DFT results

HISS predicts that one F atom replacing one O atom in amorphous Ga-Zn oxide (Ga:Zn atomic ratio 5:1) (averaged over sites) (remark: a learned potential made the glass; not checked against measurements; the sites that gave a value needn't be typical) has a reaction energy of filling the O vacancy (negative if favourable) (from ½F2, charge 0 when empty and +1 when filled, Fermi level at the conduction band minimum) of -3.61 eV and a reaction energy of filling the O vacancy (negative if favourable) (from ½F2, charge +2 when empty and +1 when filled, Fermi level at the conduction band minimum) of -5.92 eV. r²SCAN predicts that a Ga atom (neighbours O at 1.90, 1.95, 1.95 and 2.01 Å; H at 1.59 Å; nearest metal Ga at 2.92 Å; 1.59 Å from the defect) at interstitial H (charge -1; as H on metal; nearest metals Ga at 1.6 Å, Zn at 2.5 Å, Zn at 3.0 Å, Zn at 3.1 Å and Zn at 3.2 Å) in amorphous gallium zinc oxide with an atomic Ga:Zn ratio of 2:1 (remark: such values missed their lab check; a learned potential made the glass; usually not the lowest form at this charge) has a quadrupole coupling C_Q of ⁷¹Ga of 16.6 MHz and a field-gradient asymmetry η of 0.51. HSE06 ΔSCF on r2SCAN geometries predicts that a hydroxyl's O at interstitial H (charge +1) in non-crystalline In–Ga–Zn oxide with [In]:[Ga]:[Zn] = 1:1:2 (remark: a learned potential made the glass; without the cell's charged background, about 0.2 eV higher per unit of positive charge; some sites include a lasting rearrangement of the glass) has a core-level O 1s binding-energy shift (relative to its element's mean in the defect-free film, mean over 34 sites) of 1.57 eV, a core-level O 1s binding-energy shift (relative to its element's mean in the defect-free film, lowest of 34 sites) of 0.77 eV, a core-level O 1s binding-energy shift (relative to its element's mean in the defect-free film, highest of 34 sites) of 2.42 eV, a core-level O 1s binding-energy shift (relative to its element's mean in the defect-free film, mean over the 7 sites where it's bonded to 2 In and 1 Zn) of 1.51 eV and a core-level O 1s binding-energy shift (relative to its element's mean in the defect-free film, mean over the 3 sites where it's bonded to 1 In and 1 Ga) of 1.50 eV. HSE06 predicts that a N interstitial in alpha-niobium dioxide in No. 88 (remark: this charge state isn't settled) has a distance from the N atom to its nearest neighbour, Nb (charge +3) of 2.07 Å, a distance from the N atom to its nearest neighbour, Nb (charge +1) of 2.05 Å and a distance from the N atom to its nearest neighbour, Nb (charge -3) of 2.06 Å. ωB97X-D3(BJ) gives the transition state of the gas-phase protolysis Si(CH3)2(N(CH3)2)(NH2) + NH3 → Si(CH3)(N(CH3)2)(NH2)2 + CH4 (reaction path with 2S+1 = 1) a H-C distance (forming bond) of 1.61 Å and a H-C Mayer bond order (forming bond) of 0.35. rev-vdW-DF2 gives the dissociation of adsorbed Mo(C<sub>6</sub>H<sub>6</sub>)(CO)<sub>3</sub> to adsorbed Mo(C<sub>6</sub>H<sub>6</sub>)(CO)<sub>2</sub> and CO on the Mo(110) surface with C<sub>6</sub>H<sub>6</sub> preadsorbed at a coverage of 1.7 nm⁻² (in-plane cell area 1.75 nm²) (remark: the barrier may be too high, as the path starts above the reactants' lowest state) a Mo-C distance in the transition state (breaking bond) of 2.61 Å, a magnitude of the transition state's imaginary frequency (rigid slab) of 130 cm-1, a net Bader charge on the adsorbate in the transition state of -3.01 e and a zero-point correction to the forward barrier of -0.02 eV. PBEsol on HSE06 geometries gives a Ge-for-Al substitution adjacent to a Ge-for-Al substitution in alpha-alumina in No. 167 (charge +1, spin 1/2, about C3 symmetry, nucleus: Al with 6 O at 1.83 to 2.01 Å, 3.7 Å from the atom with the most spin, mean of 3 alike) (remark: this charge is never the stable one) a quadrupole coupling eQVzz/h of ²⁷Al of 2.56 MHz and a net spin on the atom (in its Voronoi cell) of 0.003 electrons. rev-vdW-DF2 predicts that the surface step SiH<sub>2</sub>I<sub>2</sub>* → SiH<sub>2</sub>I* + I* on the Ni termination of δ-Ni<sub>2</sub>Si(100) (cell axes b < a < c) covered beforehand with 5.7 CO per nm² (in-plane cell area 1.05 nm²) (remark: not checked against measurements; the layer rearranges into a higher form than its reference, and a lower one may exist; it may split as it lands) has a reaction energy (each species adsorbed separately) of -0.67 eV.